Computed values

An O atom (bonded to 1 In and 2 Ga; 2.81 Å from the defect) at an O vacancy holding two H (charge +2; as one H on metal and a hydroxyl; the missing O was bonded to 3 Ga; nearest metals Ga at 2.0 Å, Ga at 2.1 Å, Ga at 2.3 Å, Ga at 2.8 Å and Ga at 3.1 Å) in amorphous In-Ga oxide (In:Ga = 1:2) was studied in DFT (r2SCAN) (remark: not checked against measurements; a learned potential made the glass; without the cell's charged background, about 0.2 eV higher per unit of positive charge; with the core hole its sign may differ), where its initial-state O 1s core-level binding energy shift relative to the O average in the defect-free film equals 0.47 eV and its O 1s BE shift (initial state only, same atom, defective minus pristine) equals 0.10 eV. Within DFT (r2SCAN), an O atom (neighbours Ga at 1.89 Å (which has 5 O), Zn at 1.91 Å (4 O), Ga at 1.92 Å (5 O); 3.2 Å from the defect) at interstitial H (charge -1; as H on metal; nearest metals Ga at 1.6 Å, Zn at 1.8 Å, Ga at 3.0 Å, Ga at 3.1 Å and Ga at 3.2 Å) in Ga-Zn-O in the amorphous phase (Ga:Zn at. ratio 2:1) (remark: not checked against measurements; a learned potential made the glass; usually not the lowest form at this charge; includes a lasting rearrangement of the glass; without the cell's charged background, about 0.2 eV higher per unit of positive charge; with the core hole its sign may differ) is found to have an initial-state O 1s core-level binding energy shift relative to the O average in the defect-free film of -0.54 eV and an O 1s BE shift (initial state only, same atom, defective minus pristine) of -0.79 eV.